Computed values

Task: estimate the HSE06 result for FrAlO2 (space group Fd-3m).
Answer: volume 17.2 Å³/atom

Task: estimate the HSE06 result for LaBiAl2O6 (space group Imm2).
Answer: longest distance from Bi to its first shell of neighbours 3.046 Å

Q: What does r²SCAN-L give for HfCuGa2 (space group P4/mmm) (with the lattice vectors of TaCuGa2)?
A: The density of states within about 0.2 eV of the Fermi level is 0.296 states/eV per atom and the mean Fermi velocity is 6.999 10⁵ m/s.

Q: What does PBEsol give for calcium ferrite-type strontium indium oxide (under biaxial strain of -3% in the (010) plane) (remark: doubtful: two programs disagree under PBEsol)?
A: The energy relative to the unstrained cell is 19.14 meV/atom.

Task: estimate the r²SCAN+D3(BJ) result for tetraarsenic triselenide (space group R-3m).
Answer: formation energy -0.06 eV/atom

Task: estimate the LDA result for ScAlN2 (space group I41/amd) (under biaxial strain of -4.5% in the (110) plane, other dimensions fixed).
Answer: calculated band gap 0.49 eV

Q: What does r²SCAN give for MgSnZn2Te4 (space group I-4) (on the lattice of CdSnZn2Te4)?
A: The calculated band gap is 0.94 eV.

Task: estimate the r²SCAN result for Ca2Mg2AsS2Cl (space group Imm2).
Answer: electron effective mass 0.48 m_e

Task: estimate the PBEsol result for In7AlP8 (space group R3m).
Answer: formation energy -0.24 eV/atom

Task: estimate the HSE06 result for ZnCdSn2Sb4 (space group I-4).
Answer: calculated smallest direct gap 0.281 eV

Task: estimate the MACE-MPA-0 (machine-learned potential) result for Ni3CuSi2 (space group P6/mmm).
Answer: formation energy -0.25 eV/atom

Q: What does PBEsol give for LaCo2SnSi (space group I4mm) (on the lattice of LaCo2SiGe)?
A: The lowest optical phonon at the zone centre (negative if imaginary) is 149.7 cm⁻¹.

Q: What does HSEsol give for RhPt3Zn4 (space group P4/mmm)?
A: The lowest optical phonon at the zone centre (negative if imaginary) is 78.45 cm⁻¹.

Q: What does HSE06 give for magnesium fluorotitanate (space group Fm-3m) (with the lattice vectors of MgZrF6)?
A: The calculated smallest direct gap is 6.584 eV.

Q: What does MACE-MPA-0 (machine-learned potential) give for Co4NiAu (space group P4/mmm)?
A: The shear modulus (Hill average) is 78.94 GPa, the Young's modulus (Hill average) is 206.9 GPa, the elastic constant C11 is 317.5 GPa, the elastic constant C12 is 88.92 GPa, the elastic constant C13 is 152.7 GPa and the elastic constant C33 is 221.9 GPa.

Task: estimate the r²SCAN result for In2B3As4Sb (space group Cm).
Answer: density 5.782 g/cm³, mean distance to the nearest neighbour 2.210 Å, lattice constant a 12.29 Å, lattice constant b 3.762 Å, lattice constant c 9.494 Å and β of the conventional cell 116.6 °

Q: What does rev-vdW-DF2 give for NiAlGe (space group F-43m) (+1.6% uniaxial strain along [110]) (remark: without LO-TO splitting)?
A: The highest zone-center phonon is 268 cm-1.

Q: What does HSE06 give for NaHg2GaS4 (space group I-42m) (with the lattice vectors of AgHg2GaS4)?
A: The calculated smallest direct gap is 1.897 eV.

Task: estimate the PET-OMat-S (machine-learned potential) result for V2Ir3 (space group I4/mmm).
Answer: lowest optical phonon at the zone centre (negative if imaginary) 79.77 cm⁻¹

Q: What does PBEsol give for Cd2SeS (space group P3m1)?
A: The volume is 26.4 Å³/atom.

Task: estimate the optB88-vdW result for ScZrTi2P2 (space group I4mm).
Answer: volume 16.5 Å³/atom

Task: estimate the PET-OMat-S (machine-learned potential) result for HfZrLiZn (space group P4mm).
Answer: bulk modulus 78 GPa

Task: estimate the PBEsol result for BaSrMgTeO6 (space group Cm).
Answer: lowest optical phonon at the zone centre (negative if imaginary) 13.85 cm⁻¹, mean electronic relative permittivity 3.959 and long-wavelength refractive index (mean over directions) 1.990

Q: What does r²SCAN+D3(BJ) give for Y5InN6 (space group P2/m) (under biaxial strain of +1.6% in the (010) plane)?
A: The calculated band gap is 1.01 eV.